Calculated properties

W contact on Ga₂AsSb (001) | r2SCAN | energy per unit interface area: 1.84 J/m2